Simulation summary

SrYPt2Zn2 in P-3m1 / PET-OMat-S (machine-learned potential) / volume 22.2 Å³/atom